{"compound": "bare W(110)", "system": "surface W atom (bonded to 10 W, and to 2 C of the adsorbate; 0.1 Å above the adsorbate-free surface's top heavy atom) beside intact adsorbed Mo(C6H6)2, coverage 0.88 per nm²", "method": "r2SCAN+rVV10", "remark": "partly dissociated, with a bond stretched by over 18%", "shortest W–W bond [Å]": 2.69, "maximum W–W bond length [Å]": 3.19, "minimum substrate–adsorbate bond length d(W–C) [Å]": 2.22, "maximum W–C bond distance to the adsorbate [Å]": 2.44}